Computed values

When SiO adsorbed on Al/Co-terminated CoAl(110) is calculated with RPBE//rev-vdW-DF2 (remark: the same calculation in rev-vdW-DF2 missed its lab check on binding energies), the adsorption Gibbs free energy ΔG_ads(T, p) at T = 200 °C and p = 10 Pa, harmonic approximation is -0.88 eV, the adsorption Gibbs free energy ΔG_ads(T, p) at T = 300 °C and p = 10 Pa, harmonic approximation is -0.63 eV and the adsorption Gibbs free energy ΔG_ads(T, p) at T = 400 °C and p = 10 Pa, harmonic approximation is -0.38 eV. When the CH₃C(CH₂)OH adsorbate on Ni(111) is calculated with r2SCAN+rVV10//rev-vdW-DF2 (remark: the same calculation in rev-vdW-DF2 missed its lab check on binding energies), the adsorption Gibbs free energy ΔG_ads(T, p) at T = 200 °C and p = 10 Pa, harmonic approximation is -0.01 eV, the adsorption Gibbs free energy ΔG_ads(T, p) at T = 300 °C and p = 10 Pa, harmonic approximation is 0.25 eV and the adsorption Gibbs free energy ΔG_ads(T, p) at T = 400 °C and p = 10 Pa, harmonic approximation is 0.52 eV. We ran optB88-vdW//rev-vdW-DF2 on CH2CCH2 adsorbed on Mo/N-terminated β-Mo2N(001) (remark: the same calculation in rev-vdW-DF2 missed its lab check on binding energies) and found that its adsorption Gibbs free energy ΔG_ads(T, p) at T = 200 °C and p = 10 Pa, harmonic approximation is -1.55 eV, its adsorption Gibbs free energy ΔG_ads(T, p) at T = 300 °C and p = 10 Pa, harmonic approximation is -1.27 eV and its adsorption Gibbs free energy ΔG_ads(T, p) at T = 400 °C and p = 10 Pa, harmonic approximation is -1.00 eV. We ran optB88-vdW//rev-vdW-DF2 on the AlF adsorbate on Mo(321) (remark: the same calculation in rev-vdW-DF2 missed its lab check on binding energies) and found that its adsorption Gibbs free energy ΔG_ads(T, p) at T = 200 °C and p = 10 Pa, harmonic approximation is -1.81 eV, its adsorption Gibbs free energy ΔG_ads(T, p) at T = 300 °C and p = 10 Pa, harmonic approximation is -1.59 eV and its adsorption Gibbs free energy ΔG_ads(T, p) at T = 400 °C and p = 10 Pa, harmonic approximation is -1.36 eV. When the HN(CH₃)₂ adsorbate on Cu(111) is calculated with r2SCAN+rVV10//rev-vdW-DF2 (remark: the same calculation in rev-vdW-DF2 missed its lab check on binding energies), the adsorption Gibbs free energy ΔG_ads(T, p) at T = 200 °C and p = 10 Pa, harmonic approximation is 0.20 eV, the adsorption Gibbs free energy ΔG_ads(T, p) at T = 300 °C and p = 10 Pa, harmonic approximation is 0.44 eV and the adsorption Gibbs free energy ΔG_ads(T, p) at T = 400 °C and p = 10 Pa, harmonic approximation is 0.69 eV. When CH3 adsorbed on Ir(111) is calculated with rev-vdW-DF2 (remark: this method missed its lab check on binding energies), the adsorption Gibbs free energy ΔG_ads(T, p) at T = 200 °C and p = 10 Pa, harmonic approximation is -1.03 eV, the adsorption Gibbs free energy ΔG_ads(T, p) at T = 300 °C and p = 10 Pa, harmonic approximation is -0.81 eV and the adsorption Gibbs free energy ΔG_ads(T, p) at T = 400 °C and p = 10 Pa, harmonic approximation is -0.58 eV. When SiCl2 adsorbed on Si-terminated NbSi2(10-12) is calculated with RPBE//rev-vdW-DF2 (remark: the same calculation in rev-vdW-DF2 missed its lab check on binding energies), the adsorption Gibbs free energy ΔG_ads(T, p) at T = 200 °C and p = 10 Pa, harmonic approximation is -0.14 eV, the adsorption Gibbs free energy ΔG_ads(T, p) at T = 300 °C and p = 10 Pa, harmonic approximation is 0.11 eV and the adsorption Gibbs free energy ΔG_ads(T, p) at T = 400 °C and p = 10 Pa, harmonic approximation is 0.36 eV. When CF₂CCHC(CF₂)OH adsorbed on θ-CuAl₂(001) with Al termination is calculated with RPBE//rev-vdW-DF2 (remark: the same calculation in rev-vdW-DF2 missed its lab check on binding energies; some starts fell apart, so it may be short-lived), the adsorption Gibbs free energy ΔG_ads(T, p) at T = 200 °C and p = 10 Pa, harmonic approximation is -0.37 eV, the adsorption Gibbs free energy ΔG_ads(T, p) at T = 300 °C and p = 10 Pa, harmonic approximation is -0.04 eV and the adsorption Gibbs free energy ΔG_ads(T, p) at T = 400 °C and p = 10 Pa, harmonic approximation is 0.29 eV.